Formula; Case; Method; Remark; Result
Si-O scission by HF with H3PO4 (aqueous, SiO2 modeled as the cluster Si(OSiH3)3-OH); 3 more waters included explicitly, 1 mol dm⁻³ etchant with its components already associated, proceeds associatively; LC-ωPBE-D3(BJ)/SMD//B3LYP-D4; "this method missed its lab check; the change with temperature is unreliable"; "log10 k (Eyring, per bond, k in s⁻¹, 80 °C, 1 M preassociated etchant) 2.9; log10 k (Eyring, per bond, k in s⁻¹, 160 °C, 1 M preassociated etchant) 2.7"
Si–N bond-breaking reaction between HF and Si(OH)2-NH in the Si3N4 model ring Si(OH)2NH(SiH2NH)2 under aqueous conditions; plus 3 explicit H2O, etchant conc. 1 M, proceeding associatively; LC-ωPBE-D3(BJ)/SMD//B3LYP-D4; "this method missed its lab check; the change with temperature is unreliable; ωB97M-V's Si-N barriers are far below those from measured etch rates"; lg(k/s⁻¹) per bond from Eyring theory at 80 °C and c(etchant) = 1 mol/L 5.3
aqueous oxidation of the Si-Si bond of SiH2(OH)-Si(SiH3)2GeH3 (a cluster model of SiGe) by HO2⁻; 1 M etchant, +3 explicit H2O, multi-step oxidation; LC-ωPBE-D3(BJ)/SMD//B3LYP-D4; "this method missed its lab check; the change with temperature is unreliable"; lg(k/s⁻¹) per bond from Eyring theory at 80 °C and c(etchant) = 1 mol/L 6.3
hydrolytic Hf–N bond cleavage with H3O⁺ in acidic aqueous solution (oxidised hafnium nitride surface modelled as a Hf(OH)3-NH2 cluster); hydrolysis in 1 M etchant with 3 extra explicit solvent waters; ωB97M-V/C-PCM//B3LYP-D4; "this method missed its lab check; the change with temperature is unreliable; the metal has fewer neighbors than in many solids, so may react far more easily than its film; the metal may hold too few waters; ωB97M-V's barriers on metals are below measured ones"; "lg(k/s⁻¹) per bond from Eyring theory at 80 °C and c(etchant) = 1 mol/L 2.6; lg(k/s⁻¹) per bond from Eyring theory at 160 °C and c(etchant) = 1 mol/L 4.5"